DFT results

N in-diffusion saddle point for the Al termination of NiAl(100), the most weakly bound atom of an adsorbed layer of 10.6 N atoms/nm² (7 per cell), with the others left on the surface, between its most stable site on the surface and that up to 2.15 Å deep; rev-vdW-DF2; vibrational frequency of N in the fixed host (lower of two modes across the path): 465 cm⁻¹; vibrational frequency of N in the fixed host (higher of two modes across the path): 758 cm⁻¹
single N atom inserted into amorphous Ti35Si22N43, in one cell, at the highest saddle of the easiest endless path, with nearby atoms Si 1.81, Ti 1.93, Ti 1.95, Si 1.98 Å away; r2SCAN (remark: a learned potential made the glass; no mode is imaginary here, as the unstable one also moves the host); vibrational frequency of N in the fixed host (lowest of three modes): 45 cm⁻¹; vibrational frequency of N in the fixed host (middle of three modes): 556 cm⁻¹; vibrational frequency of N in the fixed host (highest of three modes): 690 cm⁻¹
single N atom inserted into amorphous Mo2C, in one cell, at the most stable site, with nearby atoms Mo 2.06, Mo 2.10, Mo 2.11, Mo 2.13, Mo 2.13, Mo 2.24 Å away; r2SCAN (remark: a learned potential made the glass); vibrational frequency of N in the fixed host (lowest of three modes): 491 cm⁻¹; vibrational frequency of N in the fixed host (middle of three modes): 570 cm⁻¹; vibrational frequency of N in the fixed host (highest of three modes): 615 cm⁻¹
single N atom inserted into amorphous W4N, in one cell, at the most stable site, with nearby atoms W 2.03, W 2.03, W 2.04, W 2.23, W 2.31 Å away; r2SCAN (remark: a learned potential made the glass); vibrational frequency of N in the fixed host (lowest of three modes): 428 cm⁻¹; vibrational frequency of N in the fixed host (middle of three modes): 600 cm⁻¹; vibrational frequency of N in the fixed host (highest of three modes): 690 cm⁻¹
subsurface interstitial N under the ferromagnetic Co(0001) surface, the most weakly bound atom of an adsorbed layer of 4.2 N atoms/nm² (2 per cell), with the others left on the surface, most stable site 2.15 to 4.3 Å deep; rev-vdW-DF2; vibrational frequency of N in the fixed host (lowest of three modes): 559 cm⁻¹; vibrational frequency of N in the fixed host (middle of three modes): 569 cm⁻¹; vibrational frequency of N in the fixed host (highest of three modes): 582 cm⁻¹